film of LaIr2 on InGaP2 (001) by r²SCAN -> specific interfacial energy -0.19 J/m^2
film of ErSb on AlN (000-1) by r²SCAN -> specific interfacial energy 1.56 J/m^2
film of ZrB12 on ZnO (000-1) by r²SCAN -> specific interfacial energy -0.49 J/m^2
film of V5Si3 on Si (110), with segregated Ga by r²SCAN -> specific interfacial energy 1.57 J/m^2
film of TiPt8 on GaAs (110) by r²SCAN -> specific interfacial energy 0.32 J/m^2
VNi3 on InAlAs2(001) by r²SCAN -> specific interfacial energy 0.78 J/m^2
film of HfMo2 on c-BN (001) by r²SCAN -> specific interfacial energy 3.19 J/m^2
In on InP(001) by r²SCAN -> specific interfacial energy 0.39 J/m^2